gaseous [B(NHMe)3]2 / PBE0-D3(BJ) / molecular dipole moment 0.56 D / highest occupied molecular orbital (HOMO) energy -5.90 eV / calculated HOMO-LUMO energy gap 5.66 eV / ZPE 894.4 kJ/mol / standard entropy S° at 298 K 639 J/(mol K) / harmonic ν̃ of the most intense IR band 1565 cm⁻¹
gaseous B(NH3), name: ammineboron / ωB97M-V without VV10//ωB97X-D3(BJ) / dipole moment μ 6.08 D
an isolated pair of neutral Br and Bi atoms, lowest electronic state found, positive if the Bi end is positive / scalar-relativistic r2SCAN / dipole moment function μ(R) at R = 2.4 Å 1.65 D
gaseous B(OiPr)2, name: diisopropoxoboron / ωB97M-V without VV10//ωB97X-D3(BJ) / dipole moment μ 1.05 D